Q: What does LAK on r2SCAN geometries give for an O atom (neighbours Zn at 1.99 Å (which has 5 O), In at 2.03 Å (5 O), In at 2.05 Å (5 O); 1.57 Å from the defect) at an O vacancy (charge +1; the missing O was bonded to 3 In and 1 Ga; nearest metals In at 2.0 Å, In at 2.1 Å, In at 2.4 Å, Ga at 2.4 Å and Ga at 2.9 Å) in amorphous-phase InGaZnO4 (remark: a learned potential made the glass; this form is never the stable one in HSE06)?
A: The local s spin magnetization inside the PAW sphere is 0.007 electrons and the p spin population ρ_p inside the atom's PAW sphere is 0.062 electrons.

Q: What does DFT-r2SCAN give for a Ga atom (neighbours O at 1.83, 1.84 and 1.89 Å; nearest metal Ga at 2.92 Å; 1.68 Å from the defect) with the most spin in its sphere at an O vacancy (charge +1; the missing O was bonded to 2 Ga and 1 Zn; nearest metals Ga at 1.7 Å, Ga at 1.7 Å, Zn at 2.6 Å, Ga at 3.3 Å and Zn at 3.5 Å) in amorphous mixed oxide of indium, gallium and zinc in the atomic proportions 1:3:2 (remark: a learned potential made the glass; this form is never the stable one in HSE06)?
A: The local s spin magnetization inside the PAW sphere is 0.105 electrons, the p spin population ρ_p inside the atom's PAW sphere is 0.118 electrons and the d-projected spin population within the atomic PAW sphere is 0.005 electrons.

Task: estimate the LAK on r2SCAN geometries result for a Ga atom (neighbours O at 1.82, 1.84 and 1.94 Å; nearest metal In at 3.14 Å; 1.57 Å from the defect) with the most spin in its sphere at an O vacancy (charge +1; the missing O was bonded to 2 In and 1 Ga; nearest metals Ga at 1.6 Å, In at 2.5 Å, In at 2.6 Å, Zn at 2.9 Å and Ga at 2.9 Å) in amorphous In-Ga-Zn oxide (In:Ga:Zn = 2:3:1) (remark: a learned potential made the glass; this form is never the stable one in HSE06).
Answer: local s spin magnetization inside the PAW sphere 0.106 electrons, p spin population ρ_p inside the atom's PAW sphere 0.097 electrons and d-projected spin population within the atomic PAW sphere 0.010 electrons

Task: estimate the DFT-r2SCAN result for an In atom (neighbours O at 2.08, 2.15, 2.16, 2.20, 2.23 and 2.28 Å; nearest metal In at 3.18 Å; 4.67 Å from the defect) at an O vacancy (charge +1; the missing O was bonded to 1 In and 3 Zn; nearest metals In at 1.8 Å, Zn at 1.9 Å, Zn at 2.2 Å, Zn at 2.6 Å and Zn at 3.3 Å) in a-In-Zn-O (cation ratio In:Zn = 1:1) (remark: a learned potential made the glass; it may ionize in a larger cell; this form is never the stable one in HSE06).
Answer: local s spin magnetization inside the PAW sphere 0.003 electrons, p spin population ρ_p inside the atom's PAW sphere 0.003 electrons and d-projected spin population within the atomic PAW sphere 0.001 electrons

Task: estimate the LAK on r2SCAN geometries result for a Ga atom (neighbours O at 1.80, 1.84 and 1.90 Å; nearest metal Ga at 2.61 Å; 3.78 Å from the defect) at an O vacancy holding one H (charge 0; as H on metal; the missing O was bonded to 3 Ga; nearest metals Ga at 1.7 Å, Ga at 1.8 Å, Ga at 2.4 Å, Ga at 3.0 Å and Ga at 3.2 Å) in amorphous-phase Ga2O3 (remark: a learned potential made the glass; this form is never the stable one in HSE06).
Answer: local s spin magnetization inside the PAW sphere 0.061 electrons, p spin population ρ_p inside the atom's PAW sphere 0.083 electrons and d-projected spin population within the atomic PAW sphere 0.018 electrons

Q: What does HSE06 on r2SCAN geometries give for an In atom (neighbours O at 2.03, 2.10, 2.30 and 2.44 Å; nearest metal In at 2.99 Å; 1.72 Å from the defect) with the most spin in its sphere at an O vacancy holding one H (charge 0; as H on metal; the missing O was bonded to 2 In, 1 Ga and 1 Zn; nearest metals In at 1.7 Å, In at 1.8 Å, Ga at 2.5 Å, Zn at 2.6 Å and Zn at 3.2 Å) in amorphous mixed oxide of indium, gallium and zinc in the atomic proportions 2:1:3 (remark: a learned potential made the glass; this form is never the stable one in HSE06)?
A: The local s spin magnetization inside the PAW sphere is 0.084 electrons, the p spin population ρ_p inside the atom's PAW sphere is 0.087 electrons and the d-projected spin population within the atomic PAW sphere is 0.014 electrons.

Q: What does DFT-r2SCAN give for an O atom (neighbours Zn at 1.90 Å (which has 4 O), Zn at 2.01 Å (4 O), Zn at 2.06 Å (5 O), In at 2.14 Å (5 O); 5.07 Å from the defect) at interstitial H (charge 0; as H on metal; nearest metals Zn at 1.7 Å, Zn at 1.7 Å, Zn at 2.8 Å, Zn at 3.0 Å and Zn at 3.1 Å) in amorphous mixed oxide of indium, gallium and zinc in the atomic proportions 1:3:6 (remark: a learned potential made the glass; the structure isn't a minimum in HSE06; this form is never the stable one in HSE06)?
A: The local s spin magnetization inside the PAW sphere is 0.002 electrons and the p spin population ρ_p inside the atom's PAW sphere is 0.087 electrons.

Q: What does LAK on r2SCAN geometries give for an In atom (neighbours O at 2.09, 2.13, 2.19, 2.20, 2.23 and 2.29 Å; nearest metal Zn at 2.99 Å; 5.05 Å from the defect) at an O vacancy (charge +1; the missing O was bonded to 1 Ga and 2 Zn; nearest metals Ga at 1.9 Å, Zn at 2.1 Å, Zn at 2.5 Å, Zn at 3.2 Å and Ga at 3.3 Å) in amorphous mixed oxide of indium, gallium and zinc in the atomic proportions 1:1:2 (remark: a learned potential made the glass; this form is never the stable one in HSE06)?
A: The local s spin magnetization inside the PAW sphere is 0.002 electrons, the p spin population ρ_p inside the atom's PAW sphere is 0.002 electrons and the d-projected spin population within the atomic PAW sphere is 0.001 electrons.

Q: What does LAK on r2SCAN geometries give for a Zn atom (neighbours O at 1.93, 1.96, 1.96 and 2.00 Å; H at 1.71 Å; nearest metal Ga at 2.88 Å; 1.71 Å from the defect) at interstitial H (charge 0; as H on metal; nearest metals Zn at 1.7 Å, Ga at 1.9 Å, Ga at 2.6 Å, Zn at 2.8 Å and Ga at 3.4 Å) in amorphous Ga-Zn oxide (Ga:Zn = 2:1) (remark: a learned potential made the glass; the structure isn't a minimum in HSE06; this form is never the stable one in HSE06)?
A: The local s spin magnetization inside the PAW sphere is -0.011 electrons, the p spin population ρ_p inside the atom's PAW sphere is -0.002 electrons and the d-projected spin population within the atomic PAW sphere is 0.100 electrons.

Q: What does DFT-r2SCAN give for an In atom (neighbours O at 2.08, 2.12, 2.15, 2.16 and 2.24 Å; nearest metal Zn at 3.17 Å; 2.75 Å from the defect) at interstitial H (charge 0; as H on metal; nearest metals Zn at 1.8 Å, In at 2.3 Å, In at 2.8 Å, Zn at 3.0 Å and Ga at 3.1 Å) in amorphous In-Ga-Zn oxide (In:Ga:Zn = 3:1:2) (remark: a learned potential made the glass; the structure isn't a minimum in HSE06; this form is never the stable one in HSE06)?
A: The local s spin magnetization inside the PAW sphere is -0.003 electrons, the p spin population ρ_p inside the atom's PAW sphere is -0.003 electrons and the d-projected spin population within the atomic PAW sphere is -0.001 electrons.

Q: What does HSE06 on r2SCAN geometries give for an In atom (neighbours O at 2.05, 2.11, 2.15, 2.19 and 2.20 Å; nearest metal Ga at 2.81 Å; 2.18 Å from the defect) at an O vacancy (charge +1; the missing O was bonded to 1 In and 2 Ga; nearest metals Ga at 1.7 Å, In at 2.2 Å, Ga at 2.7 Å, In at 3.4 Å and Ga at 3.4 Å) in amorphous mixed oxide of indium, gallium and zinc in the atomic proportions 1:4:1 (remark: a learned potential made the glass; this form is never the stable one in HSE06)?
A: The local s spin magnetization inside the PAW sphere is 0.024 electrons, the p spin population ρ_p inside the atom's PAW sphere is 0.018 electrons and the d-projected spin population within the atomic PAW sphere is 0.007 electrons.

Task: estimate the HSE06 on r2SCAN geometries result for an In atom (neighbours O at 2.09, 2.16, 2.19 and 2.32 Å; nearest metal Zn at 3.16 Å; 2.14 Å from the defect) with the most spin in its sphere at an O vacancy (charge +1; the missing O was bonded to 1 In and 3 Zn; nearest metals In at 2.1 Å, Zn at 2.2 Å, Zn at 2.5 Å, Zn at 2.7 Å and Zn at 3.3 Å) in amorphous mixed oxide of indium, gallium and zinc in the atomic proportions 3:1:1 (remark: a learned potential made the glass; it may ionize in a larger cell; this form is never the stable one in HSE06).
Answer: local s spin magnetization inside the PAW sphere 0.149 electrons, p spin population ρ_p inside the atom's PAW sphere 0.046 electrons and d-projected spin population within the atomic PAW sphere 0.004 electrons

Task: estimate the HSE06 on r2SCAN geometries result for a Zn atom (neighbours O at 1.90, 2.00, 2.01, 2.10 and 2.49 Å; nearest metal Zn at 2.77 Å; 4.0 Å from the defect) at an O vacancy (charge +1; the missing O was bonded to 2 Ga and 1 Zn; nearest metals Ga at 1.6 Å, Zn at 1.8 Å, Ga at 2.0 Å, Ga at 3.3 Å and Ga at 3.4 Å) in amorphous mixed oxide of indium, gallium and zinc in the atomic proportions 1:1:4 (remark: a learned potential made the glass; it may ionize in a larger cell; this form is never the stable one in HSE06).
Answer: local s spin magnetization inside the PAW sphere 0.005 electrons, p spin population ρ_p inside the atom's PAW sphere 0.004 electrons and d-projected spin population within the atomic PAW sphere 0.000 electrons

Q: What does DFT-r2SCAN give for an O atom (neighbours In at 2.06 Å (which has 6 O), In at 2.08 Å (5 O), In at 2.09 Å (5 O); 2.51 Å from the defect) at interstitial H (charge 0; as H on metal; nearest metals Ga at 2.2 Å, Ga at 2.9 Å, In at 3.1 Å, Ga at 3.3 Å and Ga at 3.3 Å) in amorphous In-Ga oxide (In:Ga = 1:5) (remark: a learned potential made the glass; the structure isn't a minimum in HSE06; this form is never the stable one in HSE06)?
A: The local s spin magnetization inside the PAW sphere is 0.003 electrons and the p spin population ρ_p inside the atom's PAW sphere is 0.026 electrons.

Q: What does DFT-r2SCAN give for a Zn atom (neighbours O at 1.90, 1.92 and 1.95 Å; H at 1.78 Å; nearest metal Zn at 2.76 Å; 1.78 Å from the defect) at interstitial H (charge 0; as H on metal; nearest metals Zn at 1.7 Å, Zn at 1.8 Å, In at 2.8 Å, Zn at 2.9 Å and Zn at 3.3 Å) in a-In-Zn-O (cation ratio In:Zn = 1:2) (remark: a learned potential made the glass; the structure isn't a minimum in HSE06; this form is never the stable one in HSE06)?
A: The local s spin magnetization inside the PAW sphere is -0.006 electrons, the p spin population ρ_p inside the atom's PAW sphere is 0.009 electrons and the d-projected spin population within the atomic PAW sphere is 0.046 electrons.

Q: What does DFT-r2SCAN give for a Ga atom (neighbours O at 1.87, 1.88, 1.89, 1.94 and 2.11 Å; nearest metal Ga at 2.92 Å; 3.05 Å from the defect) at interstitial H (charge 0; as H on metal; nearest metals Ga at 1.7 Å, Ga at 2.7 Å, In at 2.9 Å, Ga at 3.0 Å and Ga at 3.1 Å) in amorphous mixed oxide of indium, gallium and zinc in the atomic proportions 1:2:1 (remark: a learned potential made the glass; this form is never the stable one in HSE06)?
A: The local s spin magnetization inside the PAW sphere is 0.000 electrons, the p spin population ρ_p inside the atom's PAW sphere is -0.001 electrons and the d-projected spin population within the atomic PAW sphere is 0.000 electrons.

Q: What does HSE06 on r2SCAN geometries give for an H atom (neighbours Zn at 1.93 Å (which has 4 O), Ga at 2.16 Å (4 O); nearest O at 2.29 and 2.40 Å) with the most spin in its sphere at interstitial H (charge 0; as H on metal; nearest metals Zn at 1.9 Å, Ga at 2.2 Å, Ga at 2.8 Å, Ga at 2.9 Å and Ga at 3.0 Å) in a-Ga-Zn-O (cation ratio Ga:Zn = 5:1) (remark: a learned potential made the glass; this form is never the stable one in HSE06)?
A: The local s spin magnetization inside the PAW sphere is 0.317 electrons.

Task: estimate the DFT-r2SCAN result for an H atom (neighbours In at 2.12 Å (which has 6 O); nearest O at 1.87 and 2.76 Å) with the most spin in its sphere at interstitial H (charge 0; as H on metal; nearest metals In at 2.1 Å, Ga at 2.7 Å, In at 2.8 Å, In at 3.2 Å and Ga at 3.2 Å) in a-In-Ga-O (cation ratio In:Ga = 2:1) (remark: a learned potential made the glass; the structure isn't a minimum in HSE06; this form is never the stable one in HSE06).
Answer: local s spin magnetization inside the PAW sphere 0.258 electrons

Task: estimate the HSE06 on r2SCAN geometries result for an O atom (neighbours Zn at 1.94 Å (which has 4 O), Zn at 1.96 Å (3 O), In at 2.20 Å (5 O), Zn at 2.21 Å (5 O); 2.81 Å from the defect) at an O vacancy (charge +1; the missing O was bonded to 1 In and 3 Zn; nearest metals Zn at 1.9 Å, Zn at 2.0 Å, Zn at 2.1 Å, In at 2.2 Å and Zn at 3.1 Å) in a-In-Zn-O (cation ratio In:Zn = 1:3) (remark: a learned potential made the glass; it may ionize in a larger cell; this form is never the stable one in HSE06).
Answer: local s spin magnetization inside the PAW sphere 0.006 electrons and p spin population ρ_p inside the atom's PAW sphere 0.050 electrons

Q: What does DFT-r2SCAN give for an O atom (neighbours Ga at 1.91 Å (which has 4 O), Zn at 2.02 Å (3 O), Zn at 2.04 Å (4 O), Zn at 2.10 Å (4 O); 3.43 Å from the defect) at an O vacancy (charge +1; the missing O was bonded to 1 Ga and 2 Zn; nearest metals Zn at 1.7 Å, Zn at 1.8 Å, Ga at 2.5 Å, Zn at 2.7 Å and Zn at 2.8 Å) in a-Ga-Zn-O (cation ratio Ga:Zn = 1:5) (remark: a learned potential made the glass; this form is never the stable one in HSE06)?
A: The local s spin magnetization inside the PAW sphere is 0.005 electrons and the p spin population ρ_p inside the atom's PAW sphere is 0.042 electrons.

Task: estimate the LAK on r2SCAN geometries result for an H atom (neighbours Zn at 1.78 Å (which has 4 O), Zn at 1.91 Å (4 O), In at 2.09 Å (5 O), Zn at 2.15 Å (5 O); nearest O at 2.14 and 2.27 Å) with the most spin in its sphere at interstitial H (charge 0; as H on metal; nearest metals Zn at 1.8 Å, Zn at 1.9 Å, In at 2.1 Å, Zn at 2.1 Å and In at 3.2 Å) in amorphous In-Ga-Zn oxide (In:Ga:Zn = 5:1:6) (remark: a learned potential made the glass; the structure isn't a minimum in HSE06; this form is never the stable one in HSE06).
Answer: local s spin magnetization inside the PAW sphere 0.173 electrons

Q: What does LAK on r2SCAN geometries give for an O atom (neighbours Zn at 1.99 Å (which has 4 O), In at 2.10 Å (5 O), In at 2.17 Å (6 O), In at 2.18 Å (5 O); 2.84 Å from the defect) at an O vacancy (charge +1; the missing O was bonded to 2 In and 1 Zn; nearest metals In at 2.0 Å, In at 2.1 Å, Zn at 2.3 Å, Zn at 2.9 Å and Ga at 3.6 Å) in amorphous mixed oxide of indium, gallium and zinc in the atomic proportions 2:1:2 (remark: a learned potential made the glass; it may ionize in a larger cell; this form is never the stable one in HSE06)?
A: The local s spin magnetization inside the PAW sphere is 0.007 electrons and the p spin population ρ_p inside the atom's PAW sphere is 0.040 electrons.

Q: What does LAK on r2SCAN geometries give for an In atom (neighbours O at 2.08, 2.09 and 2.10 Å; nearest metal Zn at 3.19 Å; 1.75 Å from the defect) with the most spin in its sphere at an O vacancy (charge +1; the missing O was bonded to 4 In; nearest metals In at 1.7 Å, In at 2.4 Å, In at 2.5 Å, In at 2.8 Å and Zn at 3.6 Å) in a-In-Zn-O (cation ratio In:Zn = 2:1) (remark: a learned potential made the glass; it may ionize in a larger cell; this form is never the stable one in HSE06)?
A: The local s spin magnetization inside the PAW sphere is 0.129 electrons, the p spin population ρ_p inside the atom's PAW sphere is 0.092 electrons and the d-projected spin population within the atomic PAW sphere is -0.004 electrons.

Q: What does HSE06 on r2SCAN geometries give for an In atom (neighbours O at 2.11, 2.12, 2.12, 2.14 and 2.15 Å; nearest metal Ga at 3.04 Å; 4.42 Å from the defect) at an O vacancy (charge +1; the missing O was bonded to 3 In and 1 Zn; nearest metals Zn at 1.9 Å, In at 2.1 Å, In at 2.2 Å, In at 2.8 Å and Zn at 3.0 Å) in amorphous mixed oxide of indium, gallium and zinc in the atomic proportions 5:1:3 (remark: a learned potential made the glass; it may ionize in a larger cell; this form is never the stable one in HSE06)?
A: The local s spin magnetization inside the PAW sphere is 0.007 electrons, the p spin population ρ_p inside the atom's PAW sphere is 0.004 electrons and the d-projected spin population within the atomic PAW sphere is 0.001 electrons.

Task: estimate the LAK on r2SCAN geometries result for an O atom (neighbours Ga at 1.89 Å (which has 4 O), Zn at 1.96 Å (3 O), Zn at 1.99 Å (4 O), Zn at 2.31 Å (4 O); 3.2 Å from the defect) at an O vacancy (charge +1; the missing O was bonded to 2 Ga and 1 Zn; nearest metals Zn at 1.9 Å, Ga at 2.1 Å, Ga at 2.3 Å, Ga at 3.2 Å and Zn at 3.2 Å) in a-Ga-Zn-O (cation ratio Ga:Zn = 1:1) (remark: a learned potential made the glass; it may ionize in a larger cell; this form is never the stable one in HSE06).
Answer: local s spin magnetization inside the PAW sphere 0.007 electrons and p spin population ρ_p inside the atom's PAW sphere 0.031 electrons